First-principles data

orthorhombic SrLa2O4 (#63), barium atom occupying a lanthanum lattice site, 25% Ba doping / PBEsol / net spin moment of the cell 1 μB / largest spin moment on one atom 0.183 μB
CaTlTeI, bromine atom occupying an iodine lattice site in a sheet, on 1 of 9 sublattice sites / LDA (remark: doubtful) / ionization potential 6.3 eV
MgV4S8 (F-43m), (001) surface, 4.9 Å film / PBEsol / surface energy 0.4 J/m²
hexagonal SrZnSi (#194), (11-20) slab, film 8.5 angstroms in thickness / PBEsol / surface energy 1.1 J/m²
TiMoAl2 (Imm2), (010) surface, 6.3 Å film / mBEEF / work function 4.4 eV
rhombohedral Sr2Al3Sn (#166), calcium atom occupying a strontium lattice site, on 1 of 8 sublattice sites / SG4 / substitution energy 0.0 eV
triclinic La3SbO3 (#2), silicon atom occupying an antimony lattice site, on 1 of 4 sublattice sites / PBEsol (remark: doubtful) / substitution energy 1.8 eV
Ru6NiAl7 (R-3), Hg substituting for Al (next to 2 Ni and 6 Ru), 1 in 14 / WC / density of states within about 0.4 eV of the Fermi level 0.687 states/eV per atom
orthorhombic ordered GaP0.5Sb0.5 (#31) / HSE06 / calculated band gap 0.6 eV
Pt3SeS3Te2 (P3m1), neutral Li interstitial, 36-atom cell, from the pure elements / PET-MAD-S 1.6 (machine-learned potential) (remark: doubtful: it includes the strain energy of another functional's geometry) / defect formation energy -0.9 eV
Pd3Se8 (R-3), neutral O interstitial, 44-atom cell, from the pure elements / MS1 (remark: doubtful: it includes the strain energy of another functional's geometry) / defect formation energy -0.1 eV
3R beta-CuCNS (#160) / CAM-B3LYP / calculated widest gap near the Fermi level 6.318 eV / calculated gap between filled and empty levels 6.318 eV [expt.: optical gap 3.6 eV (β, p-type, absorption edge at 345 nm, diffuse reflectance)]
Pt4Sn (Imma), (001) surface, 14.7 Å film / HSE06 / calculated band gap 0.0 eV
Y5PdCu4 (P4/mmm), (110) surface, 9.7 Å film / r2SCAN+D3(BJ) / surface energy 1.4 J/m²
AgCdInSe3 (Cm), (010) surface, 10.7 Å film / PBEsol+D3(BJ) / ionization potential 5.5 eV
CaAgSeCl (R-3m), Cd substituting for Ag, 1 in 8 / HSE06+D3(BJ) / calculated widest gap near the Fermi level 1.774 eV / calculated gap between filled and empty levels 0.145 eV / net spin moment of the cell 1 μB / largest spin moment on one atom 0.190 μB